At the r2SCAN meta-GGA level, MnCaAs2 (Imm2) shows a formation enthalpy of -0.90 eV atom⁻¹.

According to r2SCAN meta-GGA, AuLi3Te2 (Pn-3m) has a density of 5.63 g cm⁻³, a ΔE vs. competing phases of 64 meV per atom, a crystal binding energy relative to isolated atoms of 2.97 eV atom⁻¹ and a total DOS at the Fermi energy of 0.02 per eV per atom.